- CN<sub>3</sub>SO<sub>2</sub>F<sub>3</sub> (P2<sub>1</sub>/c, #14): r2SCAN+rVV10 m<sub>h</sub> at 3° to [001] 8.6 m₀, m*<sub>h</sub>,b 13 m₀, m<sub>h</sub> at 3° to the (100) plane normal 25 m₀